Relaxed structures from a DFT study of Ga on Al's site near the interface of amorphous Al2O3 on amorphous InGa3Zn2O8

They can include metastable forms and reference structures, such as a clean host or a free molecule. Learned potentials proposed many of the starting structures, and made any amorphous part.

A periodic cell (Al51Ga31In10O158Zn20, charge +1, net moment 1 μB), relaxed in r2SCAN:
270
Lattice="11 0 0 0 11 0 0 0 25.3497" pbc="T T T"
Ga 8.363 3.855 0.222
O 7.955 9.482 0.175
O 0.29 9.898 0.281
In 2.459 3.841 0.43
O 5.51 7.032 0.49
Zn 3.604 0.66 0.687
Zn 7.667 0.42 0.778
Ga 9.614 9.09 0.94
Ga 5.463 5.091 0.978
Ga 3.295 7.252 1.04
O 5.765 3.158 1.221
O 3.617 5.405 1.2
O 8.917 5.415 1.169
O 1.445 7.708 1.23
In 10.935 6.155 1.26
O 8.946 2.772 1.623
O 2.981 2.263 1.69
Zn 10.892 2.835 1.724
O 3.287 10.087 1.733
O 0.352 0.961 1.773
Zn 1.432 9.741 1.911
O 6.287 0.342 2.17
O 8.998 10.547 2.159
O 0.74 4.436 2.339
O 9.817 7.784 2.338
Ga 6.016 2.067 2.645
Zn 8.243 6.413 2.738
O 3.917 7.77 2.748
O 5.954 5.52 2.77
O 7.128 8.018 2.806
Ga 10.292 0.362 3.202
Zn 8.65 3.697 3.262
Ga 5.584 7.281 3.389
In 7.284 9.984 3.448
Ga 2.81 1.992 3.472
Ga 3.844 9.845 3.45
O 0.378 9.809 3.614
O 4.633 2.527 3.875
O 7.271 2.453 3.938
Zn 4.751 4.565 3.916
O 0.915 6.694 3.869
Ga 10.686 8.055 3.964
O 2.865 0.321 4.143
Ga 1.246 4.785 4.085
O 10.005 1.845 4.304
O 8.646 5.269 4.285
Zn 2.748 7.122 4.321
O 5.425 9.691 4.368
O 1.753 2.939 4.589
O 3.089 5.218 4.676
O 8.645 10.661 4.913
O 2.967 8.884 5.023
Zn 1.611 10.319 5.15
Ga 8.289 1.511 5.206
O 5.213 7.2 5.199
Ga 5.465 2.439 5.583
O 5.88 4.251 5.614
O 9.983 7.981 5.626
O 0.493 4.684 5.826
Zn 10.672 2.896 5.896
Ga 4.624 8.831 5.993
O 6.627 1.116 6.089
In 7.785 4.989 6.217
Zn 4.774 5.83 6.426
O 8.72 2.859 6.497
In 2.41 3.849 6.552
Zn 10.73 6.323 6.597
O 4.026 2.431 6.747
In 9.11 9.567 6.697
O 0.538 10.277 6.689
O 4.519 10.438 6.981
O 7.068 9.153 7.193
O 1.333 7.052 7.444
Ga 6.296 10.803 7.397
O 0.937 2.443 7.451
O 9.177 5.72 7.487
O 6.296 5.991 7.656
Zn 1.478 0.567 7.787
O 3.605 5.085 7.752
O 4.205 8.039 7.79
Ga 0.843 8.733 7.782
O 8.843 0.246 8.077
Ga 4.429 1.921 8.461
In 8.032 2.215 8.486
O 10.102 8.841 8.476
O 6.118 1.175 8.69
Zn 2.873 6.7 8.702
Ga 3.847 9.789 8.674
In 6.175 7.815 8.778
O 3.141 0.734 8.902
O 2.012 9.542 8.896
Ga 5.458 4.825 8.969
O 7.13 3.993 9.114
Ga 0.369 2.738 9.229
Zn 8.776 5.127 9.263
O 9.645 3.216 9.527
O 5.493 9.715 9.601
O 0.25 0.869 9.708
O 4.502 3.298 9.669
O 1.623 3.964 9.804
Ga 9.589 10.926 9.783
Ga 9.5 7.909 9.935
O 4.859 6.3 9.966
O 7.778 7.315 9.982
Zn 1.91 0.057 10.386
O 10.067 6.23 10.367
Zn 6.294 0.239 10.564
O 8.204 0.995 10.557
O 2.104 6.952 10.6
Ga 3.082 3.358 10.826
O 9.808 9.478 10.993
In 0.765 5.419 11.161
O 3.012 9.813 11.312
O 2.447 1.769 11.523
In 9.135 2.583 11.659
Zn 7.861 6.307 11.742
Ga 4.456 6.368 11.77
Ga 2.209 8.302 11.889
O 5.318 1.036 12.046
O 10.997 3.528 11.98
O 3.527 4.687 12.042
O 8.235 4.462 12.149
O 6.098 6.9 12.414
Zn 3.685 0.172 12.525
O 10.298 1.085 12.823
Ga 1.078 1.571 12.806
Ga 9.871 9.112 12.85
O 3.506 7.476 12.965
O 8.524 7.838 12.961
O 0.652 8.338 12.995
O 0.637 5.651 13.28
Ga 6.187 1.876 13.393
O 1.974 0.077 13.492
Ga 6.764 8.246 13.534
O 8.034 2.12 13.617
O 5.994 3.689 13.654
Al 0.078 4.06 13.699
Zn 4.112 4.142 13.766
Al 7.835 4.092 13.833
O 6.591 10.043 13.761
O 1.31 2.856 14.07
Al 0.725 7.065 14.274
O 9.736 10.029 14.439
Ga 9.463 0.946 14.585
O 9.563 4.031 14.598
O 7.522 5.609 14.792
Al 3.766 7.506 14.802
O 4.231 5.714 15.011
O 5.533 1.369 15.103
O 5.792 7.625 15.082
O 3.395 9.31 15.072
Al 2.03 10.483 15.125
O 2.119 6.803 15.264
O 10.364 7.289 15.336
Al 6.505 10.856 15.296
O 3.322 3.437 15.501
Al 5.903 5.798 15.619
Al 8.803 6.501 15.729
Al 1.494 2.517 15.841
O 8.095 0.379 15.906
O 10.575 1.904 15.893
Al 2.583 5.141 15.882
O 2.336 0.959 16.034
Al 9.986 9.004 15.951
O 0.721 9.662 16.035
O 0.89 4.288 16.107
O 8.299 8.225 16.079
Al 4.831 2.706 16.155
Al 9.893 3.579 16.392
O 5.868 4.132 16.471
O 5.781 9.827 16.505
Al 6.623 8.228 16.721
Al 4.114 9.38 16.706
O 8.173 2.881 16.945
O 9.059 5.192 16.935
O 4.133 7.673 17.016
O 6.748 6.385 17.174
Al 7.388 4.426 17.358
Al 8.07 1.222 17.468
O 2.727 5.325 17.625
O 4.4 1.958 17.653
O 2.982 10.207 17.655
O 1.642 2.535 17.802
Al 1.222 9.629 17.764
Al 2.777 1.033 17.912
O 10.276 9.119 18.097
O 10.401 3.464 18.218
Al 1.28 4.35 18.237
Al 2.976 6.998 18.158
O 1.503 7.968 18.234
O 6.634 0.648 18.328
O 6.937 8.566 18.446
O 9.452 0.811 18.497
O 0.994 0.199 18.6
Al 0.023 1.805 18.557
O 0.224 5.741 18.589
Al 9.567 5.065 18.944
Al 7.348 6.863 18.913
Al 10.852 7.445 18.943
O 7.6 4.787 19.084
O 9.091 6.878 19.079
Al 5.226 1.591 19.204
Al 6.482 10.099 19.349
Al 9.543 10.236 19.351
O 3.499 0.957 19.668
O 4.862 9.367 19.721
O 3.564 6.83 19.798
O 1.991 4.249 20.043
O 6.014 2.961 20.142
O 6.072 6.472 20.094
O 8.038 10.048 20.241
O 0.567 1.885 20.271
Al 1.086 0.137 20.484
Al 6.264 4.737 20.514
O 5.818 0.503 20.623
O 2.232 9.737 20.623
O 9.869 4.71 20.671
O 0.28 7.51 20.67
Al 5.01 7.839 20.675
Al 3.893 10.515 20.679
Al 3.022 5.504 20.807
O 10.534 10.314 20.777
Al 1.404 3.047 21.223
Al 6.649 1.862 21.473
O 4.474 4.7 21.485
Al 0.134 5.831 21.507
Al 1.82 8.137 21.54
O 6.333 8.518 21.747
O 1.879 6.239 21.924
O 3.691 8.126 21.947
Al 7.686 9.551 21.91
O 8.329 2.356 21.974
O 7.274 4.897 22.047
Al 8.974 4.215 22.143
O 1.105 0.383 22.286
O 2.777 2.457 22.254
O 0.494 3.964 22.392
O 4.011 10.936 22.49
Al 10.718 10.174 22.593
Al 4.204 3.411 22.68
O 9.191 9.057 22.724
O 5.695 2.467 22.849
O 9.896 6.028 22.767
O 7.195 0.092 22.866
Al 2.57 0.83 23.048
O 0.895 8.81 23.048
Al 8.522 1.343 23.451
Al 6.704 5.74 23.494
Al 9.37 7.474 23.532
Al 5.47 10.86 23.537
Al 4.259 7.998 23.567
O 5.093 6.434 23.656
O 10.033 0.485 23.882
O 9.319 3.784 23.943
O 7.716 7.07 24.043
Al 0.083 3.986 24.066
O 5.393 9.222 24.214
O 4.104 3.535 24.443
O 2.156 0.581 24.709
O 2.913 7.995 24.687
Al 5.76 2.611 24.763
O 6.676 4.528 24.831
Al 1.098 8.38 24.797
O 5.152 0.91 24.906
O 7.591 1.934 24.859
O 0.959 5.177 25.011
O 10.335 7.695 25.007
O 0.543 2.612 25.104
Ga 6.712 8.252 25.088
Al 0.443 0.76 25.232

A periodic cell (Al51Ga31In10O158Zn20, charge +2), relaxed in HSE06:
270
Lattice="11 0 0 0 11 0 0 0 25.3497" pbc="T T T"
O 7.873 9.41 0.16
Ga 8.342 3.926 0.284
O 0.244 9.902 0.256
In 2.501 3.836 0.437
O 5.431 7.22 0.533
Zn 7.513 0.331 0.671
Zn 3.612 0.629 0.667
Ga 9.56 9.089 0.936
Ga 5.491 5.232 0.957
Ga 3.413 7.322 0.951
O 3.646 5.434 1.086
O 8.964 5.488 1.117
O 5.757 3.201 1.242
O 1.509 7.776 1.207
In 0.011 6.186 1.292
O 8.975 2.847 1.64
O 3.003 2.245 1.666
Zn 10.909 2.845 1.747
O 3.293 10.021 1.654
O 0.341 0.959 1.784
Zn 1.414 9.744 1.902
O 8.96 10.545 2.12
O 6.259 0.351 2.17
O 0.799 4.439 2.317
O 9.854 7.792 2.31
Ga 6.018 2.079 2.64
O 5.964 5.558 2.749
Zn 8.279 6.406 2.744
O 3.922 7.768 2.74
O 7.211 8.013 2.964
Ga 10.245 0.355 3.182
Zn 8.669 3.649 3.333
Ga 5.605 7.319 3.374
Ga 3.837 9.803 3.393
In 7.271 10.003 3.443
Ga 2.831 1.987 3.456
O 0.349 9.823 3.598
O 0.902 6.688 3.811
O 7.259 2.426 3.948
O 4.636 2.533 3.87
Zn 4.784 4.58 3.904
O 2.852 0.289 4.042
Ga 10.69 8.064 3.952
Ga 1.272 4.781 4.071
O 9.981 1.849 4.287
O 8.648 5.254 4.292
Zn 2.75 7.11 4.255
O 5.405 9.679 4.332
O 1.768 2.927 4.57
O 3.096 5.209 4.645
O 8.635 10.663 4.906
O 2.947 8.872 4.985
Zn 1.614 10.312 5.107
Ga 8.281 1.499 5.221
O 5.181 7.194 5.177
Ga 5.466 2.441 5.573
O 5.886 4.248 5.604
O 10.01 8.001 5.619
O 0.511 4.684 5.798
Zn 10.655 2.915 5.897
Ga 4.591 8.819 5.953
O 6.617 1.117 6.098
In 7.774 4.994 6.205
Zn 4.774 5.835 6.423
O 8.711 2.851 6.495
In 2.416 3.84 6.522
Zn 10.735 6.321 6.585
O 4.027 2.425 6.736
In 9.091 9.554 6.683
O 0.601 10.288 6.689
O 4.512 10.414 6.957
O 7.076 9.156 7.211
O 0.931 2.473 7.448
Ga 6.278 10.791 7.381
O 9.173 5.708 7.459
O 1.31 7.059 7.464
O 3.593 5.068 7.73
O 6.293 5.976 7.653
Zn 1.481 0.608 7.758
O 4.207 8.022 7.759
Ga 0.851 8.751 7.779
O 8.846 0.251 8.06
Ga 4.418 1.906 8.446
O 10.098 8.842 8.442
In 8.015 2.203 8.475
Ga 3.841 9.761 8.64
O 6.102 1.153 8.684
Zn 2.861 6.69 8.675
In 6.161 7.802 8.76
O 3.127 0.714 8.874
O 2.032 9.48 8.937
Ga 5.448 4.811 8.96
O 7.115 3.971 9.101
Ga 0.354 2.73 9.226
Zn 8.773 5.108 9.228
O 9.628 3.198 9.516
O 5.465 9.691 9.593
O 0.246 0.863 9.695
O 4.476 3.281 9.651
O 1.604 3.94 9.833
Ga 9.581 10.934 9.76
Ga 9.48 7.89 9.875
O 4.859 6.286 9.951
O 7.764 7.294 9.958
O 10.068 6.231 10.339
Zn 1.913 0.035 10.357
Zn 6.267 0.23 10.553
O 8.199 0.991 10.551
O 2.144 6.902 10.637
Ga 3.073 3.338 10.827
O 9.78 9.46 10.945
In 0.742 5.408 11.143
O 2.967 9.814 11.366
O 2.433 1.756 11.547
In 9.104 2.59 11.64
Zn 7.801 6.304 11.727
Ga 4.399 6.366 11.738
Ga 2.192 8.285 11.889
O 10.951 3.533 11.966
O 3.547 4.661 12.034
O 5.312 1.018 12.065
O 8.201 4.457 12.167
O 6.04 6.901 12.41
Zn 3.656 0.172 12.545
O 10.281 1.124 12.832
Ga 1.067 1.554 12.824
Ga 9.837 9.07 12.773
O 8.471 7.837 12.947
O 3.469 7.454 12.985
O 0.617 8.3 12.972
O 0.647 5.605 13.265
Ga 6.183 1.856 13.404
O 1.942 0.075 13.546
Ga 6.714 8.239 13.519
O 8.023 2.114 13.624
O 5.991 3.662 13.714
Al 0.029 4.035 13.673
Al 7.813 4.088 13.846
Zn 4.13 4.16 13.759
O 6.558 10.028 13.791
O 1.25 2.845 14.094
Al 0.722 7.019 14.235
O 9.717 10.033 14.34
Ga 9.43 0.961 14.56
O 9.54 4.034 14.624
O 7.505 5.602 14.826
Al 3.727 7.482 14.806
O 4.218 5.71 15.036
O 5.532 1.361 15.115
O 5.79 7.622 15.103
O 3.326 9.274 15.104
Al 1.974 10.464 15.168
O 2.085 6.763 15.276
O 10.329 7.261 15.252
Al 6.484 10.845 15.316
O 3.313 3.419 15.481
Al 5.888 5.814 15.65
Al 8.788 6.487 15.742
Al 9.963 8.978 15.755
O 8.089 0.366 15.907
O 10.53 1.89 15.931
Al 1.454 2.496 15.854
Al 2.572 5.098 15.87
O 2.296 0.941 16.066
Al 4.839 2.721 16.138
O 0.87 4.264 16.148
O 8.331 8.23 16.12
O 0.633 9.651 16.097
Al 9.858 3.57 16.407
O 5.854 4.156 16.507
O 5.749 9.812 16.522
Al 6.629 8.233 16.732
Al 4.079 9.357 16.71
O 8.147 2.879 17.011
O 9.036 5.199 16.971
O 4.116 7.653 17.034
O 6.745 6.414 17.208
Al 7.37 4.443 17.385
Al 8.081 1.196 17.477
O 4.435 1.961 17.635
O 2.701 5.268 17.617
O 2.966 10.197 17.68
O 1.627 2.526 17.815
Al 1.176 9.62 17.836
Al 2.794 1.038 17.911
Al 2.941 6.935 18.109
O 10.385 3.473 18.226
Al 1.195 4.34 18.163
O 1.557 7.972 18.323
O 6.657 0.59 18.351
O 10.386 9.091 18.381
O 9.432 0.769 18.547
Al 0.003 1.798 18.536
O 0.202 5.779 18.513
O 6.93 8.576 18.462
O 0.993 0.221 18.634
Al 9.58 5.115 18.953
Al 7.366 6.892 18.976
Al 10.912 7.433 19.05
O 7.557 4.889 19.107
Al 5.293 1.599 19.178
O 9.116 6.909 19.2
Al 6.488 10.076 19.384
Al 9.534 10.214 19.446
O 3.581 0.997 19.637
O 3.589 6.642 19.723
O 4.91 9.311 19.904
O 6.216 2.894 20.085
O 1.805 4.27 20.058
O 0.485 1.903 20.267
O 6.141 6.6 20.291
O 8.013 9.928 20.329
Al 1.021 0.205 20.504
Al 6.303 4.711 20.518
O 5.848 0.471 20.644
Al 4.759 7.703 20.606
O 2.249 9.893 20.609
O 9.933 4.759 20.663
Al 3.066 5.293 20.703
Al 3.949 10.615 20.692
O 0.585 7.309 20.782
O 10.514 10.315 20.884
Al 1.326 3.022 21.247
O 4.529 4.438 21.218
Al 6.82 1.832 21.437
Al 1.779 8.453 21.523
Al 0.273 5.683 21.616
O 8.447 2.47 21.922
O 3.51 8.018 21.875
O 7.303 4.849 22.043
Al 9.032 4.258 22.121
Al 7.826 9.78 22.067
O 2.734 2.493 22.235
O 2.22 5.805 22.208
O 1.067 0.475 22.297
O 6.276 8.906 22.297
O 0.394 3.91 22.426
O 3.971 0.036 22.46
Al 4.242 3.34 22.613
Al 10.712 10.281 22.712
O 7.362 0.363 22.767
O 5.675 2.263 22.791
O 9.948 5.986 22.81
O 9.233 9.084 22.831
Al 2.538 0.878 23.063
O 0.911 8.912 23.055
Al 3.414 6.808 23.165
Al 5.535 0.241 23.302
O 4.961 6.106 23.264
Al 6.601 5.699 23.426
Al 8.674 1.691 23.531
Al 9.335 7.433 23.56
O 5.798 9.368 23.592
O 10.046 0.594 23.932
O 7.63 7.05 23.918
O 9.307 3.639 23.973
Al 0.071 3.954 24.131
O 4.124 3.43 24.381
O 2.774 7.679 24.524
O 2.147 0.565 24.708
Al 1.071 8.371 24.807
O 5.216 0.848 24.918
O 7.553 1.994 24.895
Al 5.749 2.612 24.852
O 6.667 4.588 24.854
Ga 6.601 8.229 24.948
O 0.966 5.158 25.014
O 10.335 7.681 24.993
O 0.594 2.609 25.136
Al 0.451 0.768 25.282

A periodic cell (Al51Ga31In10O158Zn20), relaxed in HSE06:
270
Lattice="11 0 0 0 11 0 0 0 25.3497" pbc="T T T"
Ga 8.363 3.943 0.218
O 7.921 9.43 0.198
O 0.286 9.902 0.276
In 2.512 3.879 0.396
Zn 7.583 0.352 0.728
Zn 3.587 0.678 0.667
O 5.544 7.161 0.761
Ga 9.604 9.092 0.93
Ga 5.51 5.192 0.963
Ga 3.419 7.31 0.988
O 3.656 5.439 1.144
O 5.773 3.175 1.2
O 8.938 5.489 1.154
In 10.968 6.187 1.235
O 1.501 7.713 1.182
O 8.96 2.856 1.598
O 0.33 0.998 1.731
O 2.963 2.296 1.672
Zn 10.91 2.881 1.659
O 3.284 10.122 1.743
Zn 1.444 9.683 1.888
O 6.292 0.357 2.19
O 8.986 10.542 2.162
O 0.716 4.482 2.349
O 9.87 7.801 2.328
Ga 6.036 2.095 2.624
O 5.974 5.495 2.791
Zn 8.298 6.423 2.776
O 3.899 7.813 2.762
O 7.22 8.008 3.049
Ga 10.297 0.387 3.143
Zn 8.661 3.684 3.274
Ga 5.592 7.281 3.29
Ga 2.819 2.019 3.456
Ga 3.841 9.876 3.457
In 7.283 10.006 3.475
O 0.379 9.839 3.592
O 7.276 2.446 3.944
O 4.646 2.54 3.864
Zn 4.762 4.579 3.929
O 0.939 6.731 3.898
Ga 10.706 8.085 3.964
O 2.858 0.357 4.136
Ga 1.249 4.821 4.08
O 10.003 1.827 4.297
O 8.674 5.245 4.31
Zn 2.79 7.139 4.312
O 5.413 9.76 4.384
O 1.756 2.961 4.573
O 3.09 5.214 4.68
O 2.954 8.92 5.024
O 8.607 10.667 4.965
O 5.142 7.216 5.133
Zn 1.597 10.338 5.126
Ga 8.298 1.513 5.216
Ga 5.468 2.451 5.572
O 5.893 4.256 5.634
O 10.02 8.023 5.634
O 0.513 4.697 5.823
Zn 10.689 2.911 5.877
Ga 4.617 8.845 5.958
O 6.633 1.156 6.121
In 7.795 4.975 6.217
Zn 4.797 5.877 6.421
O 8.745 2.849 6.507
In 2.432 3.868 6.519
Zn 10.739 6.338 6.59
O 4.032 2.441 6.741
In 9.11 9.572 6.717
O 0.579 10.296 6.709
O 4.537 10.433 6.984
O 7.089 9.174 7.237
Ga 6.302 10.816 7.385
O 0.953 2.48 7.457
O 9.182 5.715 7.472
O 1.323 7.063 7.478
O 3.62 5.09 7.738
O 6.304 6.012 7.657
Zn 1.488 0.607 7.776
O 4.222 8.037 7.771
Ga 0.855 8.753 7.792
O 8.858 0.255 8.107
Ga 4.433 1.919 8.45
In 8.039 2.214 8.497
O 10.111 8.835 8.476
O 6.117 1.166 8.702
Zn 2.865 6.697 8.709
Ga 3.861 9.773 8.655
In 6.174 7.823 8.781
O 3.145 0.726 8.879
Ga 5.44 4.832 8.945
O 2.043 9.507 8.923
O 7.117 3.99 9.061
Ga 0.369 2.744 9.229
Zn 8.776 5.129 9.245
O 9.649 3.219 9.547
O 5.475 9.7 9.624
O 0.259 0.876 9.709
O 4.48 3.298 9.652
Ga 9.591 10.955 9.815
O 1.599 3.957 9.864
Ga 9.495 7.913 9.93
O 4.858 6.296 9.969
O 7.776 7.315 9.977
Zn 1.935 0.042 10.367
O 10.056 6.238 10.383
Zn 6.288 0.246 10.568
O 8.213 1.024 10.579
O 2.1 6.907 10.644
Ga 3.079 3.349 10.838
O 9.789 9.48 10.997
In 0.721 5.401 11.21
O 2.985 9.795 11.35
O 2.447 1.747 11.517
In 9.158 2.606 11.693
Zn 7.843 6.314 11.751
Ga 4.443 6.361 11.772
Ga 2.202 8.275 11.908
O 3.575 4.659 12.05
O 5.329 1.018 12.079
O 10.981 3.552 12.075
O 8.19 4.453 12.15
O 6.08 6.912 12.419
Zn 3.687 0.145 12.542
O 10.304 1.067 12.822
Ga 1.082 1.536 12.804
Ga 9.861 9.103 12.854
O 3.502 7.462 12.988
O 8.505 7.847 12.971
O 0.633 8.325 13
O 0.666 5.649 13.31
Ga 6.203 1.853 13.423
O 1.983 0.06 13.522
O 8.045 2.103 13.624
Ga 6.748 8.241 13.551
O 6.007 3.66 13.704
Al 0.149 4.063 13.839
Zn 4.134 4.135 13.784
Al 7.836 4.089 13.841
O 6.577 10.033 13.797
O 1.373 2.8 14.047
Al 0.724 7.067 14.289
O 9.727 10.025 14.441
Ga 9.46 0.945 14.582
O 9.543 4.026 14.602
O 7.515 5.607 14.805
Al 3.763 7.502 14.829
O 4.224 5.708 15.028
O 5.539 1.358 15.131
O 5.793 7.614 15.104
O 3.408 9.305 15.097
Al 2.045 10.477 15.155
O 2.116 6.814 15.281
O 10.353 7.288 15.337
Al 6.501 10.841 15.33
O 3.329 3.436 15.52
Al 5.897 5.795 15.636
Al 8.793 6.499 15.74
Al 1.513 2.519 15.822
O 8.093 0.379 15.916
O 10.574 1.912 15.88
O 0.858 4.299 15.896
Al 2.561 5.136 15.865
Al 9.986 9.002 15.944
O 0.715 9.66 16.04
O 2.336 0.962 16.051
O 8.305 8.223 16.099
Al 4.835 2.704 16.173
Al 9.871 3.573 16.383
O 5.866 4.133 16.493
O 5.78 9.802 16.53
Al 6.635 8.217 16.747
Al 4.114 9.357 16.74
O 9.056 5.19 16.938
O 8.171 2.881 16.963
O 4.108 7.646 17.013
O 6.753 6.379 17.181
Al 7.389 4.429 17.365
Al 8.059 1.219 17.478
O 2.659 5.308 17.609
O 2.96 10.203 17.64
O 4.403 1.952 17.666
O 1.64 2.576 17.77
Al 1.21 9.632 17.77
Al 2.776 1.034 17.912
Al 2.941 6.979 18.146
O 10.282 9.131 18.107
O 10.424 3.485 18.195
O 1.488 7.967 18.233
O 6.635 0.624 18.333
Al 1.277 4.346 18.331
O 9.464 0.831 18.478
Al 0.027 1.817 18.527
O 6.932 8.54 18.474
O 0.994 0.225 18.578
O 0.217 5.745 18.593
Al 9.56 5.075 18.948
Al 7.344 6.84 18.937
Al 10.844 7.451 18.953
O 7.605 4.793 19.085
O 9.09 6.878 19.08
Al 5.235 1.56 19.211
Al 9.558 10.265 19.339
Al 6.474 10.069 19.393
O 4.814 9.367 19.644
O 3.495 0.943 19.663
O 3.559 6.803 19.769
O 6.058 2.921 20.129
O 1.974 4.257 20.064
O 6.057 6.447 20.096
O 0.574 1.909 20.24
O 8.065 10.092 20.22
Al 1.082 0.163 20.469
Al 6.24 4.707 20.524
O 5.817 0.474 20.622
Al 5.002 7.843 20.629
O 2.192 9.751 20.586
O 9.875 4.711 20.671
O 0.279 7.509 20.672
Al 3.867 10.478 20.667
Al 3.035 5.503 20.812
O 10.537 10.338 20.767
Al 1.398 3.044 21.238
O 4.459 4.607 21.389
Al 6.668 1.83 21.477
Al 0.14 5.834 21.517
Al 1.816 8.158 21.525
O 6.344 8.608 21.592
O 1.892 6.256 21.914
O 3.678 8.204 21.872
Al 7.704 9.582 21.883
O 8.343 2.353 21.975
O 7.274 4.877 22.031
Al 8.965 4.225 22.142
O 1.097 0.414 22.265
O 2.771 2.46 22.25
O 0.498 3.984 22.389
O 3.999 10.951 22.464
Al 10.72 10.187 22.583
Al 4.22 3.393 22.654
O 9.193 9.065 22.706
O 7.197 0.107 22.843
O 5.708 2.455 22.839
O 9.891 6.041 22.759
Al 2.567 0.834 23.033
O 0.904 8.836 23.031
Al 6.652 5.765 23.44
O 5.092 6.415 23.436
Al 8.523 1.358 23.457
Al 9.349 7.482 23.531
Al 4.277 7.921 23.476
Al 5.458 10.837 23.504
O 10.032 0.485 23.867
O 9.319 3.794 23.942
O 7.693 7.079 24.01
Al 0.084 3.982 24.061
O 5.403 9.182 24.121
O 4.109 3.496 24.413
O 2.946 8 24.632
O 2.149 0.568 24.686
Al 5.765 2.597 24.762
O 6.682 4.585 24.833
Al 1.127 8.389 24.774
O 5.161 0.88 24.891
O 7.584 1.919 24.858
O 0.966 5.156 25.012
O 10.349 7.709 24.983
O 0.557 2.606 25.067
Ga 6.649 8.201 25.089
Al 0.442 0.76 25.217
